BaLiSe4Ta (space group I-4, tetragonal); DFT (PBE); formation energy -1.23 eV/atom
RbClO4 (rubidium perchlorate) (space group I41/amd, tetragonal); HSE06 hybrid DFT; theoretical least direct gap 7.64 eV
CuIO2Rb3 (space group Fmmm, orthorhombic); r2SCAN+rVV10; magnetic moment 0.00 μB/atom
LaCrSe3 (space group Pnma); r2SCAN meta-GGA; formation energy -1.60 eV/atom